First-principles data

## Bi2MgZrO6 (R3)
r2SCAN meta-GGA results
ρ: 7.63 g cm⁻³
energy relative to competing phases: 47 meV atom⁻¹
E_coh: 5.21 eV/atom

## BiScO4 (P2/c)
r2SCAN meta-GGA results
ρ: 6.97 g cm⁻³
energy relative to competing phases: 23 meV atom⁻¹
E_coh: 5.08 eV/atom